r2SCAN+rVV10 gives C12H12N4O2S in #2 an energy of formation of -0.07 eV per atom.
r²SCAN gives YSc2ZrS4 in #10 (remark: metallic, and in good metals electrons carry most of the heat) a bulk over shear modulus of 2.02, a longitudinal sound speed of 6.45 km/s, a transverse sound speed of 3.52 km/s, a mean sound speed of 3.93 km/s, a Debye temperature of 442 K and a minimum lattice thermal conductivity of 1.1 W/(m K).
r²SCAN predicts that Sc5CS5 in #12 has an elastic constant (C11) of 198 GPa, an elastic constant (C12) of 42.0 GPa, an elastic constant (C13) of 50.0 GPa, an elastic constant (C22) of 228 GPa, an elastic constant (C23) of 38.1 GPa and an elastic constant (C33) of 195 GPa.
r²SCAN gives Ta5Ru6Zn in Cmmm an electrons per atom (filled shells, Ta 5d) of 3.8, a band centre from the Fermi level (filled shells, Ta 5d) of -3.72 eV, an electrons per atom (filled shells, Ru 4d) of 7.4, a band centre from the Fermi level (filled shells, Ru 4d) of -3.54 eV, an electrons per atom (filled shells, Zn 3d) of 10 and a band centre from the Fermi level (filled shells, Zn 3d) of -7.60 eV.
r2SCAN+rVV10 gives Na3Tl3CaI8 in R-3m a field gradient Vzz (Ca) of 0.188 ×10²¹ V/m², a field gradient's asymmetry (Ca) of 0.00, a quadrupole coupling size (Ca) of 0.186 MHz and a highest NQR line (Ca) of 0.040 MHz.
r²SCAN predicts that Zn2Sn3O8 in C2/m (remark: elastically unstable) has an elastic constant (C46) of -36.4 GPa.
r2SCAN+rVV10 gives C28H22Cl2CuN6O2S2 in #2 a quadrupole coupling size (O) of 5.20 MHz, a highest NQR line (O) of 1.39 MHz, a field gradient Vzz (S) of 29.4 ×10²¹ V/m², a field gradient's asymmetry (S) of 0.74, a quadrupole coupling size (S) of 49.3 MHz and a highest NQR line (S) of 26.8 MHz.
r²SCAN predicts that Na4Pt3O8 in R-3m has an electron density of states mass of 4.3 m_e, an effective density of conduction states at 300 K of 2.2e+20 per cm³, a distance to the next conduction band of 0.01 eV, a hole mass of 5.4 m_e, a hole density of states mass of 14 m_e and an effective density of valence states at 300 K of 1.3e+21 per cm³.
r²SCAN gives VGa12Al6 in R-3 an electrons per atom (filled shells, Al 3p) of 2.0 and a band centre from the Fermi level (filled shells, Al 3p) of -4.33 eV.
r²SCAN gives FeIr6Ga in #123 a reflectance (450 nm) of 72 %, a reflectance (550 nm) of 73 %, a reflectance (633 nm) of 71 % and a reflectance (650 nm) of 71 %.
r²SCAN predicts that CoPaUS4 in #2 has a field gradient Vzz (Co) of -2.84 ×10²¹ V/m², a field gradient's asymmetry (Co) of 0.81, a quadrupole coupling size (Co) of 28.8 MHz and a highest NQR line (Co) of 5.74 MHz.
r2SCAN+SOC predicts that Ba2ZnSi2S7 in C2/c has a valence spin splitting of 0.00 meV, a valence spin splitting coefficient α of 0.00 eV Å, a conduction spin splitting of 0.00 meV and a conduction spin splitting coefficient α of 0.00 eV Å.
HSE gives Na3HfF7 in #8 a calculated least direct gap of 8.65 eV, a calculated band gap with spin-orbit coupling of 8.52 eV and a calculated least direct gap with spin-orbit coupling of 8.65 eV.
r2SCAN+U gives TlBe2NpCl8 in R-3 a sizes of spin moments (with spin-orbit coupling, Np) of 3.59 μB and a net spin moment (with spin-orbit coupling) of 3.88 μB per formula unit.
r2SCAN+rVV10 gives La2MgAlTe5 in #36 an electrons per atom (filled shells, La 5d) of 2.0, an electrons per atom (filled shells, La 4f) of 0.2, a band centre from the Fermi level (filled shells, La 4f) of -2.65 eV, an electrons per atom (filled shells, Al 3p) of 1.9, an electrons per atom (filled shells, Te 5s) of 1.7 and a band centre from the Fermi level (filled shells, Te 5s) of -12.45 eV.
r2SCAN+rVV10 predicts that Bi4GeS7 in #164 has a shear modulus of 23.5 GPa, a Young's modulus of 58.4 GPa, a Poisson ratio of 0.24, a density of 6.26 g/cm³, a hydrostatic bulk modulus of 34.0 GPa and a universal anisotropy index of 1.6.
r²SCAN predicts that Ag3Mg2RuO6 in #12 has a mean Bader basin volume (Ag) of 16.4 Å³, a mean Bader basin volume (Mg) of 4.5 Å³, a mean Bader basin volume (Ru) of 9.7 Å³ and a mean Bader basin volume (O) of 12.0 Å³.
HSE predicts that C12H16Br2 in #14 has a calculated least direct gap of 3.95 eV and a calculated band gap with spin-orbit coupling of 3.59 eV.
r²SCAN gives MgPdPtAu in #47 an elastic constant (C44) of 77.3 GPa, an elastic constant (C55) of 80.9 GPa and an elastic constant (C66) of 85.7 GPa.
r2SCAN+U shifted to the HSE06 gap predicts that CeSc(BO3)2 in R-3 has a refractive index at 589 nm (across c) of 1.78 and a refractive index at 589 nm (along c) of 1.73.
r²SCAN predicts that Y3PtSn3 in #12 has a calculated band gap of 0.00 eV.
r²SCAN predicts that La2Al7 in #164 has a nearest neighbours (Al–Al) of 2.70 Å and a nearest neighbours (La–Al) of 3.25 Å.
HSE predicts that Li2B2Se5 in #15 has a calculated least direct gap of 2.71 eV and a calculated band gap with spin-orbit coupling of 2.48 eV.
r²SCAN gives Ta2Be17 in #166 a states at the Fermi level per eV per atom of its element (Ta 5d) of 0.86.